formula	symmetry	system	method	remark	result
inverse spinel copper(II) gallate (1 0 0)	#74	terminated by half a layer of CuO2 over Ga2O2, from the bulk band edges	HSE06	-	ionization energy 7.64 eV
Mn4Co11Ga5	#166	neutral Co monovacancy, Co-rich growth conditions, 6c site at fractional coordinates (0, 0, 0.05)	r2SCAN	-	formation energy 0.96 eV
AgHg2GaS4	I-42m	Mn on Ga's site	r2SCAN with HSE06 band edges	further charges may be stable	emission width at 300 K (electron capture at charge +1) 0.26 eV
Ni3Ir2	R-3m	(10-11) surface, ending in half a plane of Ni over Ni and Ir	r2SCAN	-	tensile surface stress averaged over directions 1.9 N/m
cubic cesium potassium antimonide	-	Sm substitutional on K	r2SCAN+rVV10 with HSE06 band edges	further charges may be stable	zero phonon line (hole capture at charge +1) 1.24 eV; relaxation energy (hole capture at charge +1) 0.30 eV; mean phonon energy (hole capture at charge +1) 11 meV; lower bound on the Huang Rhys factor (hole capture at charge +1) 27.4; classical barrier to nonradiative capture (hole capture at charge +1) 0.72 eV; emission peak if radiative (hole capture at charge +1) 0.93 eV
Li4UO5	I4/m	(110) surface, ending in Li over O, from the bulk band edges	HSE06	-	ionization energy 6.59 eV
Rb2C6O4Br2·2H2O (0 1 1)	#14	terminated by H over Rb, from the bulk band edges	r2SCAN+rVV10	-	electron affinity 2.96 eV
α-alumina	-	pair made of an O monovacancy and a La substitutional on Al	HSE06	a lower state of La_Al–v_O(+3) may be missing	net spin moment (charge +3) 1 μB
MgCdTe2	R3m	interstitial Cd, in the growth that favours it most	r2SCAN+rVV10 with HSE06 band edges	further charges may be stable	formation energy with Fermi level in mid gap 1.31 eV
monoclinic barium bismuthate	#12	neutral Ba monovacancy, under barium-rich conditions	r2SCAN	-	formation energy 6.71 eV
fibrous red phosphorus	-	substitutional Se atom, Wyckoff 2i, x = 0.29, y = 0.37, z = 0.33, growth conditions giving the defect its lowest formation energy	r2SCAN+rVV10 with HSE06 band edges	-	formation energy with Fermi level at valence band top (charge +1) -0.24 eV; formation energy with Fermi level at valence band top (charge 0) 0.81 eV; formation energy with Fermi level at valence band top (charge -1) 2.63 eV
Y3Cu4Ge4 (0 0 1)	#71	terminated by YGe2 over Y	r2SCAN	-	work function 4.32 eV